Formula  Symmetry  Case  Method  Result
Fe3Ni2  C2/m, #12  (001) slab, 11.0 Å film  PBE  mean distance to the nearest neighbour 2.453 Å; distance between the film's outermost nuclei 9.700 Å; shortest distance between two atoms 2.416 Å
TiVO4  Pc  neutral Ti vacancy, 36-atom cell  PBE  mean outward shift of the defect site's first shell of neighbours 0.132 Å; largest shift of a host atom 0.453 Å